Computed values

At the HSE06 level, the complex formed by a substitutional Sn impurity at the Ge site and interstitial H (Sn_Ge–H_i) in zinc-blende Si0.5Ge0.5 (an ordered alloy, charge 0, spin 1/2, about C3v symmetry, nucleus: H with 1 Si at 1.56 Å, part of the defect, 4.41 Å from the atom with the most spin) (remark: this charge is never the stable one; sensitive to the k-mesh; rough, as it's sensitive to the k-mesh) shows a principal ¹H hyperfine value (smallest in size) of 126 MHz, a principal ¹H hyperfine value (middle in size) of 126 MHz and a principal ¹H hyperfine value (largest in size) of 127 MHz. According to LAK with a full core hole on r2SCAN geometries, an O atom (neighbours Ga at 1.79 Å (which has 4 O), Ga at 1.88 Å (5 O), Ga at 1.99 Å (5 O); 1.44 Å from the defect) at an O vacancy (charge +2; the missing O was bonded to 3 Ga; nearest metals Ga at 1.6 Å, Ga at 2.1 Å, Ga at 2.2 Å, Ga at 3.1 Å and Ga at 3.3 Å) in amorphous Ga2O3 (1 eV broadening, energy scale calibrated to ZnO's measured peak) (remark: such values missed their lab check; a learned potential made the glass; includes a lasting rearrangement of the glass) has an onset of the O K-edge absorption (where the cross-section reaches 0.25 Mb) of 532.98 eV, a centroid of the O K-edge absorption (over 528 to 548 eV) of 538.89 eV, a peak energy of the O K-edge absorption (1st of 3 peaks) of 534.9 eV, a peak energy of the O K-edge absorption (2nd of 3 peaks) of 541.4 eV and a peak energy of the O K-edge absorption (3rd of 3 peaks) of 545.9 eV. At the r²SCAN level, an O atom (bonded to 2 In and 1 Ga; 2.42 Å from the defect) at interstitial H (charge -1; as a hydroxyl; nearest metals Ga at 2.3 Å, Ga at 2.6 Å, In at 2.6 Å, In at 2.9 Å and Ga at 3.1 Å) in amorphous In-Ga mixed oxide with a molar In-to-Ga ratio of 1:1 (remark: such values missed their lab check; a learned potential made the glass; metals trap two of the electrons, and in HSE06 such forms are almost never as stable as charge +1; includes a lasting rearrangement of the glass) shows a quadrupole coupling C_Q of ¹⁷O of 5.10 MHz and a field-gradient asymmetry η of 0.62. At the rev-vdW-DF2 level, an ordered monolayer of the amine C6H7N (R-NH2 → RNH2*, R = phenyl) on clean Cu(100) (areal density 5.26 nm⁻², 2-molecule supercell) (remark: not every molecule is bonded to the surface) shows a mean number of bonds to the surface of 0.5 per molecule and a bond length from the molecule's N to the surface's Cu of 2.22 Å. According to r2SCAN+rVV10, (Mg, Ti) co-doped layered hexagonal AlN with 16.7% Mg and 16.7% Ti on the cation sites, layers held flat (+3% biaxial strain relative to the wurtzite phase's (0001) plane, one Al32Mg8Ti8N48 SQS cell) has a volume per cation site of 19.95 Å³, a c/a ratio of 1.304 and a mean in-plane stress (positive if tensile) of -11.6 GPa. At the transition-state theory with Eckart tunneling on PBE0-D3(BJ)//ωB97X-D3(BJ) level, the addition MoO2(acac)2(g) + HCHO(g) → Mo(HCOO)(acac)2(OH)(g) (acac: acetylacetonate) (remark: not checked against measurements; needs a change of spin, so may be far slower; may be far slower at low pressure; a path in another spin may be far faster) shows a log10 of the rate constant in cm³ molecule⁻¹ s⁻¹ (100 °C, triplet path, high-pressure limit) of -43.5, a log10 of the rate constant in cm³ molecule⁻¹ s⁻¹ (200 °C, triplet path, high-pressure limit) of -37.2, a log10 of the rate constant in cm³ molecule⁻¹ s⁻¹ (300 °C, triplet path, high-pressure limit) of -33.1 and a log10 of the rate constant in cm³ molecule⁻¹ s⁻¹ (400 °C, triplet path, high-pressure limit) of -30.1. At the HISS level, an O vacancy (VO) in C-type scandium oxide (spin-polarized, total moment 0 μB at charge state +2 and 1 μB at charge state +1) (remark: such values missed their lab check) shows a vertical emission energy if radiative (electron capture at charge +2) of 1.42 eV, a vertical photoionization energy (electron release from charge +1) of 3.86 eV, a vertical emission energy if radiative (hole capture at charge +1) of 2.80 eV and a vertical photoionization energy (hole release from charge +2) of 5.23 eV. At the binary-encounter-Bethe (BEB) theory on Hartree-Fock orbitals with an ωB97M-V threshold level, gaseous SbMe2(OiPr) (name: isopropoxodimethylantimony) (remark: not checked against measurements) shows an electron energy at the peak of the ionization cross section of 73 eV. According to HSE06 on r2SCAN geometries, a Ga atom (bonded to 5 O at 1.85 to 2.06 Å) in amorphous In-Ga mixed oxide with a molar In-to-Ga ratio of 2:1 (defect-free, melt-quenched sample 4) (remark: such values missed their lab check; a learned potential made the glass) has a quadrupole coupling C_Q of ⁷¹Ga of -9.8 MHz. At the r²SCAN level, interstitial N (N_i) in dimolybdenum carbide in Pbcn (N on the C site with the host atom pushed off it, p(N2) = 1 bar, assuming no compound formation) (remark: not checked against measurements; the lowest interstitial has a host atom off its site, which may take a high barrier to reach; in the undisturbed crystal it would dissolve less, bind to vacancies more strongly and perhaps move faster) shows a log10 of the solubility in N atoms per host atom (100 °C) of -13.1, a log10 of the solubility in N atoms per host atom (400 °C) of -9.3 and a log10 of the solubility in N atoms per host atom (800 °C) of -7.4. At the G0W0@ωB97X-D3(BJ)//ωB97X-D3(BJ) level, gaseous LaCl2(NiPr2) (name: dichloro(diisopropylamido)lanthanum) (remark: not checked against measurements) shows a binding energy of occupied level 25 (counted from the highest, with levels of like energy grouped) of 28.0 eV. At the LAK on r2SCAN geometries level, CdTe (F-43m) at a substitutional Cl doping level of 9.0×10²⁰ cm⁻³ (Te-site dopant fraction x = 6.25%) (regular array of uncharged dopant atoms, r2SCAN+rVV10-optimized cell of the undoped host, spin-orbit effects omitted) (remark: the same calculation in HSE06 missed its lab check) shows a rise of the absorption edge (undoped host with as many electrons in rigid bands) of 1.209 eV, an optical effective mass (undoped host with as many electrons in rigid bands) of 0.363 m_e and a unscreened plasma energy (undoped host with as many electrons in rigid bands) of 1.85 eV.